Relaxed structures from a DFT study of the ligand transfer F* + AlCl(CH3)2 → CH3* + AlFCl(CH3), which hands CH3 to a top Al atom (originally bonded to 5 F) on α-AlF3(11-20)

They can include metastable forms and reference structures, such as a clean host or a free molecule. Learned potentials proposed many of the starting structures, and made any amorphous part.

A slab (Al33C2ClF96H6), relaxed in r2SCAN+rVV10 with the first 20 atoms held:
138
Lattice="11.8504 0 0 4.3882 11.694 0 0 0 27.5" pbc="T T F"
F 0.965 1.328 6.005
F 8.915 1.521 6.021
F 5.028 4.251 6.004
F 12.96 4.435 6.013
F 9.062 7.156 6.022
F 5.164 7.356 6.008
F 13.143 10.1 6.006
F 9.213 10.267 6
F 6.961 2.878 6.901
F 11.018 5.801 6.902
F 15.077 8.724 6.902
F 7.287 11.648 6.902
Al 1.901 1.391 7.354
Al 7.961 1.445 7.357
Al 5.964 4.315 7.354
Al 12.016 4.366 7.356
Al 10.017 7.234 7.358
Al 4.225 7.288 7.354
Al 8.283 10.21 7.353
Al 14.081 10.161 7.354
F 12.882 2.877 7.974
F 5.093 5.802 7.972
F 9.154 8.725 7.973
F 13.212 11.648 7.973
F 6.494 0.763 8.123
F 3.363 2.07 8.128
F 10.552 3.686 8.131
F 7.427 4.992 8.129
F 2.763 6.616 8.142
F 11.484 7.914 8.129
F 6.818 9.53 8.129
F 15.541 10.836 8.145
F 5.373 3.421 8.747
F 1.317 0.498 8.755
F 8.542 2.331 8.764
F 12.599 5.256 8.762
F 9.434 6.347 8.764
F 4.808 8.177 8.761
F 13.492 9.269 8.757
F 8.874 11.103 8.752
F 10.856 1.414 9.241
F 3.057 4.344 9.228
F 7.12 7.263 9.238
F 11.185 10.186 9.23
Al 3.949 2.854 9.658
Al 9.968 2.903 9.667
Al 8.006 5.771 9.665
Al 14.023 5.829 9.672
Al 6.231 8.749 9.668
Al 12.067 8.698 9.665
Al 16.139 11.626 9.678
Al 10.299 11.677 9.659
F 4.932 1.418 10.116
F 8.989 4.338 10.124
F 13.042 7.263 10.127
F 5.261 10.185 10.13
F 7.32 0.602 10.567
F 2.553 2.243 10.588
F 11.374 3.529 10.577
F 6.599 5.154 10.574
F 3.564 6.451 10.608
F 10.657 8.072 10.57
F 7.641 9.384 10.564
F 14.739 10.992 10.597
F 4.571 3.704 11.121
F 9.682 10.833 11.145
F 0.542 0.775 11.151
F 9.354 2.063 11.156
F 13.399 4.993 11.163
F 8.625 6.607 11.153
F 5.602 7.911 11.159
F 12.696 9.536 11.153
F 6.98 2.884 11.567
F 11.009 5.797 11.604
F 7.326 11.68 11.608
F 15.065 8.709 11.652
Al 8.267 10.219 12.046
Al 1.952 1.413 12.084
Al 7.934 1.448 12.053
Al 5.974 4.294 12.05
Al 11.988 4.364 12.063
Al 10.03 7.234 12.054
Al 4.207 7.278 12.091
Al 14.096 10.163 12.075
F 12.877 2.884 12.505
F 5.09 5.786 12.504
F 9.139 8.72 12.481
F 13.204 11.653 12.493
F 6.829 9.649 12.939
F 6.496 0.889 12.954
F 3.329 2.022 13.038
F 10.568 3.791 12.982
F 7.387 4.879 12.98
F 11.451 7.814 12.958
F 15.504 10.735 13.008
F 2.814 6.69 13.059
F 5.384 3.455 13.509
F 1.336 0.569 13.56
F 8.518 2.221 13.594
F 12.562 5.152 13.601
F 9.452 6.452 13.595
F 4.805 8.068 13.619
F 13.497 9.396 13.611
F 8.842 10.976 13.589
F 7.123 7.265 13.74
F 11.166 10.193 13.697
F 10.863 1.422 13.792
F 3.058 4.342 13.937
Al 10.308 11.667 14.341
Al 9.971 2.903 14.383
Al 7.985 5.78 14.368
Al 13.977 5.831 14.436
Al 12.019 8.726 14.354
Al 6.281 8.764 14.356
Al 16.134 11.629 14.391
Al 3.979 2.879 14.51
F 4.889 1.349 14.849
F 8.967 4.34 14.824
F 13.001 7.297 14.82
F 5.274 10.18 14.835
F 6.908 0.046 15.659
F 7.09 5.771 15.749
F 11.076 8.696 15.7
F 7.256 8.849 15.679
F 10.86 2.977 15.765
F 15.257 11.59 15.782
Cl 2.267 2.274 15.919
F 2.812 5.813 15.931
F 4.668 3.649 15.964
H 5.414 1.032 17.445
Al 3.861 3.102 17.525
C 4.833 1.571 18.194
H 2.07 4.756 18.302
H 3.67 5.442 18.483
C 3.096 4.518 18.586
H 4.154 0.852 18.662
H 5.534 1.885 18.974
H 3.097 4.242 19.644

A slab (Al33C2ClF96H6), relaxed in r2SCAN+rVV10 with the first 20 atoms held:
138
Lattice="11.8504 0 0 4.3882 11.694 0 0 0 27.5" pbc="T T F"
F 0.965 1.328 6.005
F 8.915 1.521 6.021
F 5.028 4.251 6.004
F 12.96 4.435 6.013
F 9.062 7.156 6.022
F 5.164 7.356 6.008
F 13.143 10.1 6.006
F 9.213 10.267 6
F 6.961 2.878 6.901
F 11.018 5.801 6.902
F 15.077 8.724 6.902
F 7.287 11.648 6.902
Al 1.901 1.391 7.354
Al 7.961 1.445 7.357
Al 5.964 4.315 7.354
Al 12.016 4.366 7.356
Al 10.017 7.234 7.358
Al 4.225 7.288 7.354
Al 8.283 10.21 7.353
Al 14.081 10.161 7.354
F 12.882 2.877 7.974
F 5.093 5.802 7.972
F 9.154 8.725 7.973
F 13.212 11.648 7.973
F 6.494 0.763 8.123
F 3.364 2.071 8.128
F 10.552 3.685 8.131
F 7.427 4.992 8.129
F 2.763 6.617 8.142
F 11.484 7.914 8.128
F 6.818 9.53 8.129
F 15.541 10.835 8.146
F 5.374 3.422 8.748
F 1.316 0.498 8.755
F 8.541 2.331 8.764
F 12.6 5.256 8.761
F 9.433 6.346 8.763
F 4.808 8.177 8.762
F 13.493 9.27 8.758
F 8.875 11.103 8.752
F 10.855 1.412 9.242
F 3.059 4.346 9.229
F 7.12 7.262 9.238
F 11.186 10.187 9.229
Al 3.95 2.855 9.658
Al 9.968 2.903 9.667
Al 8.006 5.77 9.665
Al 14.023 5.83 9.672
Al 6.231 8.749 9.668
Al 12.068 8.699 9.664
Al 16.139 11.625 9.679
Al 10.299 11.678 9.659
F 4.932 1.418 10.116
F 8.989 4.338 10.124
F 13.042 7.263 10.127
F 5.261 10.184 10.131
F 7.319 0.603 10.568
F 2.552 2.244 10.585
F 11.374 3.528 10.576
F 6.599 5.155 10.576
F 3.563 6.454 10.61
F 10.657 8.074 10.567
F 7.642 9.384 10.562
F 14.74 10.993 10.602
F 0.543 0.775 11.15
F 4.571 3.704 11.123
F 9.684 10.832 11.144
F 9.353 2.063 11.156
F 13.401 4.994 11.163
F 8.624 6.606 11.153
F 5.601 7.911 11.159
F 12.696 9.536 11.154
F 6.981 2.886 11.568
F 11.012 5.798 11.601
F 7.328 11.681 11.605
F 15.066 8.712 11.657
Al 8.267 10.219 12.045
Al 1.953 1.413 12.081
Al 7.933 1.448 12.054
Al 5.974 4.295 12.052
Al 11.99 4.364 12.061
Al 10.03 7.233 12.051
Al 4.207 7.279 12.093
Al 14.094 10.164 12.08
F 12.878 2.884 12.504
F 5.089 5.786 12.505
F 9.138 8.719 12.479
F 13.2 11.653 12.496
F 6.827 9.651 12.936
F 6.491 0.891 12.953
F 3.33 2.024 13.033
F 10.568 3.793 12.979
F 7.384 4.882 12.983
F 11.452 7.812 12.954
F 15.498 10.736 13.02
F 2.813 6.694 13.062
F 5.385 3.454 13.513
F 1.339 0.567 13.555
F 8.518 2.223 13.594
F 12.565 5.15 13.602
F 9.456 6.451 13.592
F 4.807 8.067 13.62
F 13.492 9.394 13.614
F 8.842 10.974 13.589
F 7.127 7.27 13.741
F 11.161 10.191 13.696
F 10.862 1.423 13.789
F 3.062 4.346 13.941
Al 10.308 11.667 14.341
Al 9.973 2.905 14.38
Al 7.988 5.783 14.368
Al 13.977 5.833 14.439
Al 12.012 8.723 14.352
Al 6.284 8.768 14.356
Al 16.14 11.636 14.395
Al 3.977 2.878 14.507
F 8.965 4.339 14.823
F 12.993 7.294 14.824
F 5.273 10.179 14.835
F 4.879 1.342 14.85
F 6.925 0.058 15.644
F 11.06 8.688 15.694
F 7.269 8.866 15.671
F 10.868 2.989 15.757
F 7.101 5.784 15.755
F 15.291 11.621 15.802
Cl 2.244 2.286 15.901
F 2.826 5.83 15.929
F 4.668 3.618 15.975
Al 3.885 2.989 17.516
H 4.383 0.476 17.654
H 5.876 1.392 17.714
C 4.836 1.389 18.051
H 2.417 4.981 18.186
C 3.183 4.37 18.661
H 3.987 5.046 18.968
H 4.85 1.287 19.139
H 2.765 3.938 19.574

A slab (Al32CF95H3), relaxed in r2SCAN+rVV10 with the first 20 atoms held:
131
Lattice="11.8504 0 0 4.3882 11.694 0 0 0 27.5" pbc="T T F"
F 0.965 1.328 6.005
F 8.915 1.521 6.021
F 5.028 4.251 6.004
F 12.96 4.435 6.013
F 9.062 7.156 6.022
F 5.164 7.356 6.008
F 13.143 10.1 6.006
F 9.213 10.267 6
F 6.961 2.878 6.901
F 11.018 5.801 6.902
F 15.077 8.724 6.902
F 7.287 11.648 6.902
Al 1.901 1.391 7.354
Al 7.961 1.445 7.357
Al 5.964 4.315 7.354
Al 12.016 4.366 7.356
Al 10.017 7.234 7.358
Al 4.225 7.288 7.354
Al 8.283 10.21 7.353
Al 14.081 10.161 7.354
F 12.882 2.877 7.973
F 5.094 5.801 7.972
F 9.154 8.725 7.973
F 13.212 11.648 7.974
F 6.493 0.762 8.121
F 3.366 2.07 8.125
F 10.554 3.692 8.138
F 7.429 4.996 8.123
F 2.763 6.611 8.137
F 11.484 7.914 8.127
F 6.821 9.535 8.137
F 15.544 10.841 8.129
F 1.315 0.5 8.757
F 8.548 2.334 8.762
F 5.373 3.424 8.754
F 12.602 5.255 8.759
F 9.435 6.347 8.763
F 4.81 8.178 8.76
F 13.491 9.27 8.755
F 8.873 11.103 8.753
F 10.858 1.42 9.239
F 3.062 4.339 9.236
F 7.12 7.265 9.237
F 11.179 10.183 9.23
Al 3.949 2.849 9.661
Al 9.974 2.912 9.671
Al 8.006 5.775 9.662
Al 14.025 5.827 9.67
Al 12.066 8.695 9.664
Al 6.231 8.75 9.673
Al 16.128 11.622 9.665
Al 10.299 11.675 9.657
F 4.932 1.416 10.117
F 8.985 4.342 10.125
F 13.046 7.263 10.124
F 5.255 10.187 10.125
F 7.324 0.603 10.556
F 2.544 2.22 10.571
F 11.372 3.533 10.598
F 6.59 5.152 10.554
F 3.576 6.448 10.59
F 10.659 8.065 10.568
F 7.637 9.373 10.585
F 14.723 10.991 10.573
F 4.569 3.685 11.149
F 12.689 9.537 11.149
F 9.673 10.84 11.146
F 0.512 0.765 11.154
F 9.354 2.072 11.155
F 13.404 4.992 11.156
F 8.627 6.611 11.151
F 5.6 7.917 11.162
F 6.964 2.88 11.567
F 11.014 5.794 11.62
F 15.067 8.716 11.625
F 7.282 11.641 11.604
Al 7.939 1.449 12.041
Al 5.983 4.308 12.042
Al 1.922 1.387 12.059
Al 12.011 4.374 12.089
Al 10.035 7.231 12.059
Al 4.195 7.278 12.079
Al 8.272 10.215 12.062
Al 14.096 10.162 12.061
F 12.898 2.877 12.498
F 5.107 5.797 12.495
F 9.155 8.725 12.489
F 13.214 11.659 12.483
F 6.503 0.882 12.93
F 7.425 4.884 12.92
F 3.358 1.944 12.963
F 10.594 3.795 13.016
F 2.8 6.702 13.022
F 11.457 7.816 12.954
F 6.859 9.645 12.995
F 15.524 10.739 12.968
F 1.335 0.612 13.598
F 8.509 2.234 13.585
F 5.427 3.51 13.577
F 12.61 5.149 13.612
F 9.448 6.452 13.598
F 4.791 8.065 13.613
F 13.508 9.402 13.598
F 8.86 11.002 13.597
F 7.141 7.277 13.742
F 11.182 10.199 13.702
F 10.853 1.422 13.779
F 3.109 4.328 13.772
Al 7.964 5.766 14.341
Al 10.343 11.683 14.341
Al 3.955 2.839 14.354
Al 9.957 2.898 14.392
Al 6.249 8.744 14.377
Al 12.033 8.718 14.352
Al 16.111 11.624 14.372
Al 2.211 5.824 14.466
F 4.961 1.41 14.821
F 8.967 4.353 14.829
F 13.016 7.308 14.82
F 5.273 10.195 14.822
F 6.954 0.075 15.647
F 6.914 5.626 15.606
F 3.038 2.744 15.72
F 11.059 8.686 15.681
F 15.186 11.534 15.728
F 10.8 2.912 15.802
F 7.089 8.714 15.789
H 4.173 5.558 16.087
C 3.113 5.819 16.17
H 3.049 6.787 16.671
H 2.677 5.079 16.846

A slab (Al33C2ClF96H6), relaxed in r2SCAN+rVV10 with the first 20 atoms held:
138
Lattice="11.8504 0 0 4.3882 11.694 0 0 0 27.5" pbc="T T F"
F 0.965 1.328 6.005
F 8.915 1.521 6.021
F 5.028 4.251 6.004
F 12.96 4.435 6.013
F 9.062 7.156 6.022
F 5.164 7.356 6.008
F 13.143 10.1 6.006
F 9.213 10.267 6
F 6.961 2.878 6.901
F 11.018 5.801 6.902
F 15.077 8.724 6.902
F 7.287 11.648 6.902
Al 1.901 1.391 7.354
Al 7.961 1.445 7.357
Al 5.964 4.315 7.354
Al 12.016 4.366 7.356
Al 10.017 7.234 7.358
Al 4.225 7.288 7.354
Al 8.283 10.21 7.353
Al 14.081 10.161 7.354
F 12.882 2.877 7.973
F 5.094 5.801 7.972
F 9.153 8.725 7.973
F 13.213 11.648 7.973
F 6.496 0.767 8.14
F 3.364 2.069 8.139
F 10.552 3.687 8.13
F 7.426 4.987 8.131
F 2.764 6.611 8.138
F 11.484 7.919 8.124
F 6.822 9.537 8.141
F 15.544 10.838 8.131
F 1.315 0.5 8.758
F 8.545 2.332 8.764
F 5.38 3.424 8.757
F 12.603 5.254 8.759
F 9.435 6.342 8.755
F 4.804 8.183 8.753
F 13.492 9.273 8.757
F 8.871 11.103 8.756
F 10.854 1.414 9.235
F 3.068 4.34 9.239
F 7.114 7.259 9.218
F 11.179 10.191 9.236
Al 3.961 2.858 9.675
Al 9.974 2.908 9.666
Al 8.006 5.773 9.658
Al 14.025 5.828 9.668
Al 6.227 8.743 9.669
Al 12.066 8.701 9.662
Al 16.13 11.62 9.665
Al 10.289 11.673 9.675
F 4.931 1.417 10.133
F 8.994 4.342 10.122
F 13.043 7.264 10.121
F 5.253 10.185 10.126
F 7.31 0.608 10.584
F 2.556 2.22 10.581
F 11.384 3.521 10.578
F 6.618 5.159 10.597
F 3.568 6.437 10.604
F 10.652 8.08 10.558
F 7.622 9.358 10.602
F 14.729 10.994 10.583
F 8.621 6.628 11.12
F 5.589 7.898 11.135
F 12.68 9.548 11.149
F 0.512 0.768 11.154
F 9.358 2.069 11.155
F 4.6 3.7 11.156
F 13.416 4.987 11.151
F 9.647 10.831 11.16
F 6.996 2.903 11.614
F 11.034 5.799 11.558
F 15.027 8.698 11.597
F 7.259 11.618 11.635
Al 10.034 7.219 12.029
Al 1.921 1.389 12.058
Al 7.949 1.452 12.058
Al 6.008 4.331 12.092
Al 12.008 4.377 12.059
Al 4.187 7.285 12.078
Al 8.246 10.186 12.09
Al 14.096 10.156 12.061
F 12.895 2.883 12.495
F 5.114 5.817 12.52
F 9.143 8.7 12.503
F 13.228 11.659 12.492
F 11.444 7.81 12.945
F 6.521 0.889 12.966
F 3.351 1.95 12.967
F 10.581 3.802 12.975
F 6.856 9.589 13.049
F 15.54 10.701 12.985
F 7.412 4.901 13.052
F 2.827 6.699 13.083
F 9.451 6.367 13.489
F 4.774 8.182 13.516
F 1.335 0.624 13.602
F 8.534 2.228 13.607
F 5.407 3.486 13.576
F 12.589 5.157 13.584
F 13.498 9.405 13.596
F 8.845 10.994 13.608
F 10.856 1.404 13.711
F 11.174 10.202 13.686
F 3.114 4.341 13.83
F 7.076 7.223 13.956
Al 12.015 8.722 14.337
Al 10.323 11.669 14.348
Al 3.944 2.829 14.368
Al 10.014 2.882 14.359
Al 16.112 11.638 14.359
Al 8.078 5.759 14.488
Al 14.009 5.806 14.492
Al 6.169 8.758 14.472
F 4.958 1.405 14.833
F 12.997 7.322 14.81
F 9.037 4.305 14.894
F 5.323 10.269 14.904
F 7.546 9.016 15.622
F 3.014 2.688 15.724
F 10.963 2.9 15.706
F 11.062 8.713 15.685
F 15.159 11.566 15.7
F 11.254 11.691 15.706
F 8.654 6.789 15.863
F 5.587 7.874 15.941
Cl 6.473 5.194 16.012
C 2.743 5.715 16.327
H 3.592 5.065 16.527
H 2.974 6.713 16.706
Al 7.215 7.503 16.684
H 13.765 5.336 16.936
C 7.357 7.753 18.571
H 8.393 7.943 18.86
H 6.76 8.605 18.904
H 7.016 6.877 19.125

A slab (Al33C2ClF96H6), relaxed in r2SCAN+rVV10 with the first 20 atoms held:
138
Lattice="11.8504 0 0 4.3882 11.694 0 0 0 27.5" pbc="T T F"
F 0.965 1.328 6.005
F 8.915 1.521 6.021
F 5.028 4.251 6.004
F 12.96 4.435 6.013
F 9.062 7.156 6.022
F 5.164 7.356 6.008
F 13.143 10.1 6.006
F 9.213 10.267 6
F 6.961 2.878 6.901
F 11.018 5.801 6.902
F 15.077 8.724 6.902
F 7.287 11.648 6.902
Al 1.901 1.391 7.354
Al 7.961 1.445 7.357
Al 5.964 4.315 7.354
Al 12.016 4.366 7.356
Al 10.017 7.234 7.358
Al 4.225 7.288 7.354
Al 8.283 10.21 7.353
Al 14.081 10.161 7.354
F 12.883 2.877 7.972
F 5.093 5.801 7.971
F 9.155 8.724 7.973
F 13.213 11.648 7.975
F 6.489 0.761 8.109
F 3.365 2.069 8.127
F 7.427 4.998 8.13
F 2.763 6.611 8.137
F 11.487 7.91 8.122
F 6.825 9.539 8.146
F 15.542 10.84 8.136
F 10.557 3.694 8.151
F 8.871 11.106 8.747
F 1.314 0.503 8.76
F 8.545 2.337 8.758
F 5.372 3.425 8.756
F 12.6 5.254 8.761
F 9.441 6.345 8.764
F 4.819 8.177 8.76
F 13.497 9.266 8.754
F 10.857 1.42 9.245
F 3.058 4.336 9.235
F 7.131 7.272 9.245
F 11.183 10.18 9.205
Al 10.301 11.672 9.645
Al 3.948 2.846 9.661
Al 9.963 2.905 9.683
Al 8.014 5.78 9.668
Al 14.022 5.825 9.669
Al 12.068 8.697 9.654
Al 6.239 8.757 9.68
Al 16.128 11.624 9.67
F 4.931 1.413 10.113
F 8.981 4.342 10.135
F 13.046 7.262 10.123
F 5.254 10.189 10.129
F 7.326 0.597 10.538
F 2.547 2.223 10.583
F 11.361 3.528 10.612
F 6.591 5.163 10.558
F 3.573 6.448 10.588
F 10.666 8.071 10.569
F 7.635 9.377 10.611
F 14.726 11.001 10.589
F 4.558 3.69 11.149
F 12.684 9.543 11.134
F 9.685 10.82 11.117
F 0.512 0.763 11.163
F 9.327 2.054 11.15
F 13.403 4.986 11.158
F 8.645 6.62 11.155
F 5.604 7.918 11.165
F 6.935 2.871 11.563
F 11.031 5.803 11.636
F 15.076 8.727 11.607
F 7.281 11.646 11.602
Al 5.977 4.31 12.031
Al 1.923 1.383 12.066
Al 7.898 1.425 12.05
Al 12.009 4.367 12.094
Al 10.057 7.249 12.066
Al 4.192 7.286 12.067
Al 8.301 10.242 12.079
Al 14.083 10.157 12.06
F 12.896 2.871 12.507
F 5.093 5.801 12.491
F 9.178 8.74 12.508
F 13.186 11.635 12.495
F 6.46 0.823 12.897
F 7.411 4.887 12.924
F 3.347 1.939 12.997
F 10.602 3.786 13.031
F 2.777 6.733 13.012
F 11.482 7.842 12.969
F 6.897 9.663 13.033
F 15.491 10.721 13.014
F 8.49 2.269 13.534
F 8.899 11.083 13.549
F 1.32 0.608 13.606
F 5.424 3.537 13.578
F 12.621 5.139 13.618
F 9.457 6.437 13.582
F 4.795 8.065 13.605
F 13.493 9.34 13.562
F 3.105 4.334 13.735
F 7.148 7.279 13.73
F 10.812 1.391 13.797
F 11.121 10.134 13.963
Al 7.979 5.768 14.326
Al 3.963 2.864 14.355
Al 9.926 2.876 14.384
Al 2.238 5.811 14.436
Al 6.252 8.737 14.375
Al 12.072 8.686 14.424
Al 16.11 11.62 14.393
Al 5.987 0.047 14.464
F 8.955 4.345 14.825
F 5.274 10.178 14.829
F 4.983 1.484 14.868
F 12.964 7.23 14.887
F 7.365 0.522 15.291
F 10.591 8.094 15.421
F 3.074 2.849 15.747
F 7.011 5.705 15.665
F 10.774 2.914 15.796
F 7.049 8.66 15.818
F 15.309 11.592 15.829
H 4.281 5.581 15.983
C 3.246 5.921 16.083
F 12.376 9.458 16.064
H 3.277 6.946 16.463
Cl 9.48 10.74 16.504
H 2.803 5.304 16.869
Al 10.835 9.086 16.877
H 11.534 7.365 18.577
C 10.889 8.246 18.589
H 9.893 7.924 18.901
H 11.27 8.923 19.356

A slab (Al32CF95H3), relaxed in r2SCAN+rVV10 with the first 20 atoms held:
131
Lattice="11.8504 0 0 4.3882 11.694 0 0 0 27.5" pbc="T T F"
F 0.965 1.328 6.005
F 8.915 1.521 6.021
F 5.028 4.251 6.004
F 12.96 4.435 6.013
F 9.062 7.156 6.022
F 5.164 7.356 6.008
F 13.143 10.1 6.006
F 9.213 10.267 6
F 6.961 2.878 6.901
F 11.018 5.801 6.902
F 15.077 8.724 6.902
F 7.287 11.648 6.902
Al 1.901 1.391 7.354
Al 7.961 1.445 7.357
Al 5.964 4.315 7.354
Al 12.016 4.366 7.356
Al 10.017 7.234 7.358
Al 4.225 7.288 7.354
Al 8.283 10.21 7.353
Al 14.081 10.161 7.354
F 12.882 2.877 7.973
F 5.094 5.801 7.971
F 9.154 8.725 7.973
F 13.212 11.648 7.974
F 6.492 0.762 8.119
F 3.365 2.071 8.126
F 10.555 3.692 8.139
F 7.429 4.995 8.124
F 2.764 6.612 8.138
F 11.484 7.914 8.127
F 6.82 9.534 8.134
F 15.544 10.841 8.129
F 1.315 0.5 8.758
F 8.548 2.334 8.762
F 5.374 3.424 8.754
F 12.603 5.254 8.759
F 9.435 6.347 8.763
F 4.809 8.178 8.76
F 13.492 9.269 8.755
F 8.873 11.103 8.752
F 10.858 1.42 9.239
F 3.063 4.34 9.237
F 7.12 7.265 9.237
F 11.18 10.183 9.229
Al 3.949 2.85 9.662
Al 9.974 2.912 9.672
Al 8.007 5.774 9.663
Al 14.025 5.827 9.672
Al 12.067 8.695 9.663
Al 6.231 8.75 9.671
Al 16.128 11.622 9.665
Al 10.299 11.675 9.655
F 4.932 1.416 10.117
F 8.985 4.341 10.126
F 13.046 7.263 10.124
F 5.256 10.187 10.125
F 7.325 0.604 10.553
F 2.543 2.223 10.572
F 11.37 3.533 10.601
F 6.591 5.152 10.557
F 3.575 6.448 10.593
F 10.659 8.066 10.569
F 7.64 9.375 10.576
F 14.724 10.991 10.573
F 12.69 9.537 11.149
F 9.676 10.839 11.144
F 0.511 0.765 11.154
F 9.353 2.072 11.156
F 4.57 3.684 11.15
F 13.402 4.992 11.157
F 8.628 6.611 11.152
F 5.6 7.917 11.161
F 6.964 2.88 11.568
F 11.013 5.793 11.623
F 15.067 8.716 11.628
F 7.285 11.646 11.597
Al 7.937 1.448 12.04
Al 5.983 4.308 12.044
Al 1.921 1.387 12.059
Al 12.009 4.373 12.091
Al 10.035 7.233 12.06
Al 4.197 7.279 12.082
Al 8.272 10.217 12.056
Al 14.095 10.162 12.061
F 12.896 2.877 12.501
F 5.107 5.796 12.497
F 9.151 8.726 12.486
F 13.212 11.658 12.482
F 6.499 0.88 12.925
F 7.422 4.884 12.927
F 3.357 1.944 12.964
F 10.595 3.794 13.022
F 2.804 6.702 13.026
F 11.456 7.816 12.957
F 6.849 9.649 12.973
F 15.523 10.739 12.968
F 1.335 0.61 13.597
F 8.505 2.231 13.584
F 5.426 3.508 13.58
F 12.611 5.15 13.612
F 9.449 6.455 13.601
F 4.797 8.067 13.614
F 13.508 9.404 13.599
F 8.856 11 13.592
F 7.137 7.276 13.735
F 11.176 10.194 13.7
F 10.85 1.42 13.78
F 3.109 4.326 13.775
Al 7.968 5.771 14.343
Al 10.34 11.679 14.338
Al 3.955 2.836 14.356
Al 9.951 2.894 14.393
Al 12.036 8.719 14.354
Al 6.261 8.753 14.366
Al 16.111 11.622 14.373
Al 2.211 5.823 14.468
F 4.959 1.405 14.822
F 8.963 4.352 14.829
F 13.019 7.308 14.819
F 5.273 10.191 14.822
F 6.959 0.073 15.638
F 6.933 5.657 15.624
F 3.042 2.742 15.725
F 11.074 8.694 15.691
F 7.163 8.771 15.741
F 15.188 11.531 15.73
F 10.779 2.895 15.812
H 4.161 5.548 16.105
C 3.1 5.81 16.179
H 3.032 6.776 16.683
H 2.657 5.067 16.847
